Compound	Space group	Case	Functional	Remark	Result
L10 NiCu	P4/mmm	(101) surface, 6.0 Å film	DFT (LDA)	doubtful	electronic DOS in a window of about ±0.2 eV centered on the Fermi energy 1.274 states/eV per atom
Ga3AlAs4	P3m1	Si substitutional on Al, 1/4 substitution	RPBE	doubtful	net μ_spin per cell 0.221 Bohr magnetons; maximum spin magnetic moment on a single atom 0.048 Bohr magnetons
wurtzite CuCl	P63mc	(11-20) surface, 5.6 Å film	DFT-PBEsol	-	mean nearest-neighbor separation 2.233 Å; z_max − z_min of the slab's atomic positions 4.320 Å; closest atom–atom distance 2.209 Å
MnP-type PdSi	-	(100) facet, 8.3 Å thin film	MACE-MPA-0 (machine-learned potential)	-	specific surface energy 1.5 J/m²
NbIrSi	Pnma	(001) facet, 14.5 Å thin film	DFT-PBEsol	-	mean nearest-neighbor separation 2.475 Å; z_max − z_min of the slab's atomic positions 12.99 Å; closest atom–atom distance 2.360 Å
NbVO5	Cm	(010) surface, 9.3 Å film	DFT-PBEsol	-	electron affinity 5.1 eV
ScSiGeNbO8	I-4m2	-	DFT-PBEsol	-	directionally averaged hole effective mass (harmonic mean) 3.212 mₑ; isotropic shear modulus μ (Hill approximation) 93.61 GPa; VRH-averaged elastic modulus E 245.1 GPa; C11 369.3 GPa; C12 88.13 GPa; C13 148.1 GPa
B20 RuSi	-	(001) facet, 9.5 Å thin film	hybrid DFT (HSE06)	-	work function Φ 4.8 eV